DFT results

Crystal; Space group; Case; Functional; Remark; Result; experiment
sodium lithium tin oxide (Na2Li2SnO4); P-1, triclinic; -; HSE12; -; "E_onset (α = 10 μm⁻¹) 5.446 eV; optical reflectivity at a wavelength of 589 nm 6.187 %; real refractive index (589 nm) 1.662; absorption index k at 589 nm 0.000; real refractive index (193 nm) 1.905; absorption index k at 193 nm 0.284"; -
(110) intermetallic HfPtCuIn surface; F-43m, cubic; 6.8 Å film; LDA; -; computed energy band gap 0.0 eV; -
MgCu2Zn10; P-1; neutral Zn vacancy (14-fold site), 26-atom cell; r2SCAN+D3(BJ); -; density of states N(E) averaged over approximately E_F ± 0.4 eV 0.269 states/eV per atom; -
intermetallic MgLaPt; P31m, trigonal; neutral interstitial carbon atom, 27-atom cell, from the pure elements; rev-vdW-DF2; doubtful: it includes the strain energy of another functional's geometry; defect formation enthalpy ΔH_f 1.6 eV; -
Mn6CoNiP8; Cm; -; r²SCAN; -; computed energy band gap 0.0 eV; -
iron boride (Fe3B2); P4/mbm, tetragonal; (101) surface plane, 3.8 Å film; HSE06; doubtful: it includes the strain energy of another functional's geometry; surface energy σ 2.9 J/m2; -
lead oxide (PbO); I4/m, tetragonal; -; r2SCAN+rVV10; -; "computed widest DOS gap near the Fermi level E_F 1.607 eV; computed energy gap between occupied and unoccupied states 1.607 eV"; PbO (phase not stated): band gap 2.8 eV
Al4As3Sb; Cm; Si substituting for As (site 3 of 4), 1 in 12; r²SCAN; -; "cell length a 13.53 angstrom; b 8.119 angstrom; c-axis length 9.823 angstrom; mean distance between the dopant and its 4 nearest neighbours 2.472 angstrom; ΔV_atom/V_atom 0.051 %"; -
(010) C54 Al2Ru surface; -; 12.0 Å film; HSE03; doubtful: it includes the strain energy of another functional's geometry; surface energy σ 2.7 J/m2; -
(010) ordered In0.8Ga0.2Te surface; Immm, orthorhombic; 12.3 Å film; HISS; -; computed energy band gap 0.0 eV; -
CCrN5Nb5; Pm, monoclinic; hafnium incorporated on the niobium sublattice (site 2 of 5), 1 in 10; SevenNet-0 (machine-learned potential); not the ground state; substitutional energy -1.0 eV; -
CaHfAg2Sb4; P4mm; neutral Ca interstitial, 32-atom cell; GGA-PBEsol; -; density of states N(E) averaged over approximately E_F ± 0.4 eV 0.312 states/eV per atom; -